Computed values

compound & space group & method & rigidity modulus [GPa] & modulus of elasticity [GPa] \\
\hline
wurtzstannite Cu2CdGeS4 & - & r2SCAN+rVV10 & 29 & 78 \\
Mg4CuIn3 & P4/mmm & r2SCAN & 15 & 41 \\